Formula  Symmetry  System  Theory  Remark  Result
Hf substituting for one Zr atom at a depth of 4.6 Å in Si-terminated ZrSi2(021)  -  c < a < b setting  RPBE on rescaled rev-vdW-DF2 geometries  the same calculation in rev-vdW-DF2 missed its lab check on pure metals  substitution energy of Hf for Zr relative to bulk Hf and bulk Zr 0.27 eV
reaction Ir(EtCp)(cod)* + O* → Ir(cyclo[CCH2CH2CHCHCH2CH2CH])(EtCp)* + OH* on Ir(211)  -  cod: 1,5-cyclooctadiene  rev-vdW-DF2  this method missed its lab check; an adsorbate's ring lies on the surface, and has nearly left its metal; the barrier may be far too high, as the path may not begin at the reactant's lowest pose  energy barrier measured from the isolated adsorbed reactants 1.01 eV
nucleophilic cleavage by F⁻ of the Si–N bond in the SiF3-N(SiH3)2 cluster model of Si3N4 in aqueous media  -  4 added explicit waters, c(etchant) = 1 mol/L, along the associative path  ωB97M-V/SMD//B3LYP-D4  this method missed its lab check  free energy of the Si–N bond-breaking transition state TS4 relative to the isolated reactants at 25 °C -38.9 kJ mol⁻¹; Gibbs free energy of the product complex relative to the separated reactants at 25 °C -59.7 kJ mol⁻¹
polar orthorhombic (Pca21) HfO2 with Y on 6.25% of the cation sites and compensating vacancies on 1.56% of the O sites  -  (001) film at +1% biaxial strain, one quasi-random Hf30Y2O63 cell, uniform polarization reversal with the polar and spacer layers swapping roles  DFT (PBEsol)  not checked against measurements  ferroelectric switching barrier 33.0 meV per formula unit; energy of the switched state referenced to the as-built state, dopants staying on the same sites 13.7 meV per formula unit; P_s along c (ΔP/2) 46.1 μC/cm2
cleavage of the Si–O bond in the Ga silicate model cluster SiF3-OGa(OH)2(H2O) by aqueous OH⁻  -  3 added explicit waters, c(etchant) = 1 mol/L, along the associative path  r²SCAN-D4/SMD//B3LYP-D4  this method missed its lab check; the change with temperature is unreliable; the vibrations don't confirm a saddle; the metal has fewer neighbors than in many solids, so may react far more easily than its film; the metal may hold too few waters; forms with a further bridge, which can be much lower, were left out  log₁₀(k_TST/s⁻¹) per bond (80 °C, [etchant] = 1 M) 8.4
substitutional Ir on a top-layer Si site of the Si/Ti-terminated C54 TiSi2(131) surface  -  axes chosen so that a < b < c  r²SCAN+rVV10 on rescaled rev-vdW-DF2 geometries  the same calculation in rev-vdW-DF2 missed its lab check on pure metals; metastable, as a structure with a displaced host atom lies lower  substitution energy of Ir for Si relative to bulk Ir and bulk Si 0.63 eV; segregation energy relative to the equivalent site 4.6 Å below the surface (negative if this site is favored) -0.41 eV
cubic Mg1 O1  Fm-3m  (Ga_Mg–V_Mg) defect complex, charge +2, spin 3/2, about C2v symmetry, nucleus: Mg with 6 O at 2.03 to 2.20 Å, 4.78 Å from the atom with the most spin, mean of 2 alike  r²SCAN on HSE06 geometries  the isotropic part lacks core polarization  A_iso(²⁵Mg) 1.15 MHz; anisotropic ²⁵Mg hyperfine coupling constant b (A∥ = a + 2b) -0.19 MHz
elementary step CH2CHCHCO* → CH2CCHCO* + H* at the Al/Ru-terminated (110) surface of RuAl  -  -  harmonic transition-state theory on r²SCAN+rVV10//rev-vdW-DF2  the same calculation in rev-vdW-DF2 missed its lab check on barriers; the slab's lower magnetic state isn't used  log10 of the forward rate coefficient in s⁻¹ at 200 °C 6.9; log10 of the forward rate coefficient in s⁻¹ at 300 °C 8.1; log10 of the forward rate coefficient in s⁻¹ at 400 °C 9.0; log10 of the reverse rate constant in s⁻¹ at 300 °C, per site at unit coverages 5.2; log10 of the reactive sticking coefficient at 300 °C 0.0
hafnon (HfSiO4)  -  (P_Si–Ti_Hf) defect complex, charge -1, spin 1, about Cs symmetry, nucleus: P with 4 O at 1.51 to 1.56 Å, part of the defect, 3.17 Å from the atom with the most spin  r²SCAN on HSE06 geometries  -  spin density integrated over the atom's Voronoi cell 0.004 electrons
gaseous GeMe3(O2CH)  -  name: (formato)trimethylgermane  binary-encounter-Bethe (BEB) theory on Hartree-Fock orbitals with an ωB97M-V threshold  not checked against measurements  total electron-impact ionization cross section at 12 eV 0.227 Å²
hydroxylated monoclinic ZrO2 (-111) facet with 4.5 μ-OH groups per nm²  -  N atom (in C10H31N5Ta; bonded to 2 C and Ta; one of 4 alike) of reacted Ta(NMe2)5 (turned into C10H31N5Ta (with H from the slab, on O)), areal coverage of 0.75 per square nanometer  r²SCAN on r²SCAN+rVV10 geometries  other products may be lower  Q_Bader of N (ground state) -1.25 e; Q_Bader of N (final state, incl. core-hole charge) -1.20 e; screening electrons gained by the adsorbate with the core hole (Bader count, which overstates charge transfer) 0.10; spread of the N 1s initial-state shifts across like atoms (highest minus lowest) 0.24 eV
hexagonal Al1 N1 Ti2  P6_3/mmc  B_i defect, B at its preferred site, with 3 Al and 6 Ti in its coordination shell  r2SCAN meta-GGA  rough, from a coarse k-mesh  Ω_rel -0.9 Å3